According to DD-r²SCAN, a silver-on-indium substitution (Ag_In) in zincblende indium monophosphide (minimum-energy configuration at every charge state) has a relaxation volume at charge -1, Fermi level at the top of the valence band of -5.3 Å3, an Ω_rel for q = -1 with EF at the conduction-band minimum of -19.3 Å3, a strain derivative of the defect formation energy, dE_f/dε, for biaxial tension in the (001) plane, q = -1, EF at the VBM of 21 meV/%, a lowest slope of formation energy vs. tensile strain among defect orientations, uniaxial stress along [110], charge -1, Fermi level at the valence band maximum of -10 meV/% and a maximum strain derivative of the defect formation energy over orientations, uniaxial tension along [110], charge state -1, Fermi level at the VBM of 32 meV/%.

According to DFT (PBEsol), interstitial Pt in α-Al2O3 [R-3c] (in the lowest form on its migration path) (remark: a rival form or path lies close; not checked against measurements) has a relaxation volume at charge +2, Fermi level at the top of the valence band of 22.4 Å3 and an Ω_rel for q = +2 with EF at the conduction-band minimum of 38.8 Å3.

According to DD-r²SCAN, a carbon-on-nitrogen substitution next to a magnesium-on-silicon substitution (C_N–Mg_Si) in β-trisilicon tetranitride (minimum-energy configuration at every charge state) (remark: not checked against measurements) has a relaxation volume ΔV_rel of the 0 charge state of 9.4 Å3.

According to r2SCAN meta-GGA, a boron-on-beryllium substitution next to a lithium-on-beryllium substitution (B_Be–Li_Be) in wurtzite beryllium monoxide (minimum-energy configuration at every charge state) (remark: not checked against measurements) has a relaxation volume ΔV_rel of the 0 charge state of 1.7 Å3, a rate of change of formation energy with (001) in-plane biaxial tensile strain at charge 0 of -55 meV/%, a lowest slope of formation energy vs. tensile strain among defect orientations, uniaxial stress along [100], charge 0 of -35 meV/% and a strain derivative of the defect formation energy for uniaxial stress along [100] (tensile strain positive), charge state 0, maximum over defect orientations of -14 meV/%.

At the r2SCAN meta-GGA level, Ta on Zr's site next to interstitial O in monoclinic ZrO2 [P21/c] (in its lowest form at each charge) (remark: not checked against measurements) shows a relaxation volume at charge -1, Fermi level at the top of the valence band of -2.5 Å3, an Ω_rel for q = -1 with EF at the conduction-band minimum of -2.6 Å3, a strain derivative of the defect formation energy, dE_f/dε, for biaxial tension in the (001) plane, q = -1, EF at the VBM of 116 meV/% and a rate of change of formation energy with axial tensile strain, stress applied along [100] only, charge -1, electron chemical potential at the valence band maximum of 49 meV/%.

At the DD-r²SCAN level, F on O's site next to Ge on Si's site in α-quartz SiO2 [P3221] (in its lowest form at each charge) (remark: not checked against measurements) shows a relaxation volume at charge +1, Fermi level at the top of the valence band of -1.5 Å3, an Ω_rel for q = +1 with EF at the conduction-band minimum of 19.2 Å3, a strain derivative of the defect formation energy, dE_f/dε, for biaxial tension in the (001) plane, q = +1, EF at the VBM of 12 meV/%, a lowest slope of formation energy vs. tensile strain among defect orientations, uniaxial stress along [100], charge +1, Fermi level at the valence band maximum of -6 meV/% and a maximum strain derivative of the defect formation energy over orientations, uniaxial tension along [100], charge state +1, Fermi level at the VBM of 16 meV/%.

At the r2SCAN meta-GGA level, interstitial chlorine (Cl_i) in alpha-quartz germanium(IV) oxide [P3_121, #152] (minimum-energy geometry along the jump path) (remark: a rival form or path lies close; not checked against measurements) shows a relaxation volume at charge -1, Fermi level at the top of the valence band of 36.2 Å3 and an Ω_rel for q = -1 with EF at the conduction-band minimum of 29.5 Å3.

According to DD-r²SCAN, a magnesium-on-indium substitution next to a zirconium-on-indium substitution (Mg_In–Zr_In) in cubic diindium trioxide (minimum-energy configuration at every charge state) (remark: not checked against measurements) has a relaxation volume at charge +1, Fermi level at the top of the valence band of -3.2 Å3 and an Ω_rel for q = +1 with EF at the conduction-band minimum of 2.5 Å3.

At the DD-r²SCAN level, a sulfur-on-nitrogen substitution next to a sulfur-on-nitrogen substitution (S_N–S_N) in w-aluminium nitride (minimum-energy configuration at every charge state) (remark: the pair may not be bound; not checked against measurements) shows a relaxation volume at charge +1, Fermi level at the top of the valence band of 26.5 Å3, an Ω_rel for q = +1 with EF at the conduction-band minimum of 33.5 Å3, a strain derivative of the defect formation energy, dE_f/dε, for biaxial tension in the (001) plane, q = +1, EF at the VBM of -400 meV/%, a lowest slope of formation energy vs. tensile strain among defect orientations, uniaxial stress along [100], charge +1, Fermi level at the valence band maximum of -144 meV/% and a maximum strain derivative of the defect formation energy over orientations, uniaxial tension along [100], charge state +1, Fermi level at the VBM of -139 meV/%.

At the r2SCAN meta-GGA level, S migration by the interstitial mechanism in VSi2 [P6222] (on the way S takes a site of Si and pushes that atom out, at the highest saddle for diffusion in three dimensions, S next to 2 V and 3 Si) (remark: rough, from a coarse k-mesh) shows a V_rel of 23.6 Å3.

According to DD-r²SCAN, a silicon-on-gallium substitution next to a tellurium-on-phosphorus substitution (Si_Ga–Te_P) in zincblende gallium monophosphide (minimum-energy configuration at every charge state) (remark: the pair may not be bound; not checked against measurements) has a relaxation volume at charge +2, Fermi level at the top of the valence band of 14.9 Å3, an Ω_rel for q = +2 with EF at the conduction-band minimum of 9.2 Å3, a strain derivative of the defect formation energy, dE_f/dε, for biaxial tension in the (001) plane, q = +2, EF at the VBM of -97 meV/%, a lowest slope of formation energy vs. tensile strain among defect orientations, uniaxial stress along [110], charge +2, Fermi level at the valence band maximum of -51 meV/% and a maximum strain derivative of the defect formation energy over orientations, uniaxial tension along [110], charge state +2, Fermi level at the VBM of -44 meV/%.

At the HSE06 hybrid DFT level, Lu on Hf's site next to S on O's site in monoclinic HfO2 [P21/c] (in its lowest form at each charge) (remark: not checked against measurements) shows a relaxation volume at charge -1, Fermi level at the top of the valence band of 8.3 Å3, an Ω_rel for q = -1 with EF at the conduction-band minimum of 8.2 Å3, a strain derivative of the defect formation energy, dE_f/dε, for biaxial tension in the (001) plane, q = -1, EF at the VBM of -407 meV/% and a rate of change of formation energy with axial tensile strain, stress applied along [100] only, charge -1, electron chemical potential at the valence band maximum of -72 meV/%.

According to r2SCAN meta-GGA, substitutional silicon next to interstitial fluorine (Si_Ge–F_i) in germanium-I (minimum-energy configuration at every charge state) has a relaxation volume at charge -1, Fermi level at the top of the valence band of 4.2 Å3, an Ω_rel for q = -1 with EF at the conduction-band minimum of -3.3 Å3, a strain derivative of the defect formation energy, dE_f/dε, for biaxial tension in the (001) plane, q = -1, EF at the VBM of -24 meV/%, a lowest slope of formation energy vs. tensile strain among defect orientations, uniaxial stress along [110], charge -1, Fermi level at the valence band maximum of -23 meV/% and a maximum strain derivative of the defect formation energy over orientations, uniaxial tension along [110], charge state -1, Fermi level at the VBM of -1 meV/%.

According to r2SCAN meta-GGA, substitutional sulfur next to interstitial nitrogen (S_Si–N_i) in diamond cubic elemental silicon (minimum-energy configuration at every charge state) has a relaxation volume at charge +1, Fermi level at the top of the valence band of 10.7 Å3, an Ω_rel for q = +1 with EF at the conduction-band minimum of 7.9 Å3, a minimum dE_f/dε over defect orientations for biaxial tensile strain in the (001) plane, q = +1, EF at the VBM of -122 meV/%, a (dE_f/dε_∥)_max over orientations, (001) biaxial strain, tension positive, q = +1, EF = E_VBM of -3 meV/%, a lowest slope of formation energy vs. tensile strain among defect orientations, uniaxial stress along [110], charge +1, Fermi level at the valence band maximum of -130 meV/% and a maximum strain derivative of the defect formation energy over orientations, uniaxial tension along [110], charge state +1, Fermi level at the VBM of 30 meV/%.

According to DD-r²SCAN, an indium-on-zinc substitution next to a selenium vacancy (In_Zn–V_Se) in zincblende zinc monoselenide (minimum-energy configuration at every charge state) (remark: not checked against measurements) has a relaxation volume at charge +1, Fermi level at the top of the valence band of 5.9 Å3, an Ω_rel for q = +1 with EF at the conduction-band minimum of 17.1 Å3, a strain derivative of the defect formation energy, dE_f/dε, for biaxial tension in the (001) plane, q = +1, EF at the VBM of -20 meV/%, a lowest slope of formation energy vs. tensile strain among defect orientations, uniaxial stress along [110], charge +1, Fermi level at the valence band maximum of -19 meV/% and a maximum strain derivative of the defect formation energy over orientations, uniaxial tension along [110], charge state +1, Fermi level at the VBM of -2 meV/%.

According to r2SCAN meta-GGA, the V_Si–P complex in tungsten silicide [I4/mmm, #139] (5 W and 9 Si around the phosphorus atom) (remark: rough, from a coarse k-mesh) has a V_rel of -0.5 Å3.

At the r2SCAN meta-GGA level, a nickel-on-zinc substitution (Ni_Zn) in zincblende zinc monosulfide [F-43m, #216] (minimum-energy configuration at every charge state) (remark: not checked against measurements) shows a relaxation volume at charge -1, Fermi level at the top of the valence band of -5.9 Å3, an Ω_rel for q = -1 with EF at the conduction-band minimum of -15.3 Å3, a strain derivative of the defect formation energy, dE_f/dε, for biaxial tension in the (001) plane, q = -1, EF at the VBM of 23 meV/%, a lowest slope of formation energy vs. tensile strain among defect orientations, uniaxial stress along [110], charge -1, Fermi level at the valence band maximum of 5 meV/% and a maximum strain derivative of the defect formation energy over orientations, uniaxial tension along [110], charge state -1, Fermi level at the VBM of 19 meV/%.

At the HSE06 hybrid DFT level, a fluorine-on-oxygen substitution next to a silicon-on-hafnium antisite defect (F_O–Si_Hf) in hafnium(IV) silicate [I4_1/amd, #141] (minimum-energy configuration at every charge state) (remark: not checked against measurements) shows a relaxation volume at charge +1, Fermi level at the top of the valence band of -6.1 Å3, an Ω_rel for q = +1 with EF at the conduction-band minimum of -2.2 Å3, a strain derivative of the defect formation energy, dE_f/dε, for biaxial tension in the (001) plane, q = +1, EF at the VBM of 298 meV/%, a lowest slope of formation energy vs. tensile strain among defect orientations, uniaxial stress along [100], charge +1, Fermi level at the valence band maximum of 60 meV/% and a maximum strain derivative of the defect formation energy over orientations, uniaxial tension along [100], charge state +1, Fermi level at the VBM of 224 meV/%.

At the HSE06 hybrid DFT level, a zinc-on-gallium substitution next to interstitial hydrogen (Zn_Ga–H_i) in β-gallium sesquioxide (minimum-energy configuration at every charge state) (remark: not checked against measurements) shows a relaxation volume ΔV_rel of the 0 charge state of 5.1 Å3, a rate of change of formation energy with (001) in-plane biaxial tensile strain at charge 0 of -55 meV/% and a strain coefficient of the formation energy for uniaxial stress along [100], tension positive, charge state q = 0 of -20 meV/%.

According to RPBE, Ar_i migration in cobalt metal [Fm-3m, #225] (ferromagnetic, at the highest saddle point along the 3D diffusion path, Ar coordinated by 6 Co, host Co atoms relaxed off their lattice sites) (remark: rough, from a coarse k-mesh) has a V_rel of 27.4 Å3.

At the r2SCAN meta-GGA level, the V_Mo–B complex in trimolybdenum silicide [Pm-3n, #223] (2 Si and 6 Mo around the boron atom) (remark: rough, from a coarse k-mesh) shows a V_rel of -4.9 Å3.

At the HSE06 hybrid DFT level, a nickel-on-gallium substitution (Ni_Ga) in ZB gallium monoarsenide (minimum-energy configuration at every charge state) shows a relaxation volume ΔV_rel of the 0 charge state of -5.2 Å3, a rate of change of formation energy with (001) in-plane biaxial tensile strain at charge 0 of 27 meV/%, a lowest slope of formation energy vs. tensile strain among defect orientations, uniaxial stress along [110], charge 0 of 8 meV/% and a strain derivative of the defect formation energy for uniaxial stress along [110] (tensile strain positive), charge state 0, maximum over defect orientations of 19 meV/%.

According to DD-r²SCAN, Ti on B's site in cubic BAs [F-43m] (in its lowest form at each charge) (remark: not checked against measurements) has a relaxation volume at charge -1, Fermi level at the top of the valence band of 20.8 Å3, an Ω_rel for q = -1 with EF at the conduction-band minimum of 21.8 Å3, a strain derivative of the defect formation energy, dE_f/dε, for biaxial tension in the (001) plane, q = -1, EF at the VBM of -290 meV/% and a rate of change of formation energy with axial tensile strain, stress applied along [110] only, charge -1, electron chemical potential at the valence band maximum of -142 meV/%.

At the r2SCAN meta-GGA level, Si migration by the vacancy mechanism in RhSi [Pnma] (self-diffusion, axes b < a < c) shows a ΔV_rel (ground state) of -4.1 Å3 and a relaxation volume ΔV_rel at the transition state of -2.7 Å3.